Computed values

[transition-state theory on r2SCAN+rVV10 (no better than guessing on published processes)] oxidised-Co model wurtzite CoO(0001) with 5.7 bridging OH per nm² relative to amorphous SiO2 with 4.1 OH per nm², initial uptake of Hf(NO3)4 with no inhibitor, precursor partial pressure 10 Pa (remark: this method missed its lab check on sticking probabilities; first steps on ideal surfaces, not a film's selectivity; one patch of a glass that a learned potential made; the slab has a lower form; this approach missed its lab check on selectivity; uptake on oxidised Co may be too high): log10 of the uptake rate on oxidised Co over that on SiO2 (250 °C) = 2.6, log10 of the uptake rate on oxidised Co over that on SiO2 (350 °C) = 3.2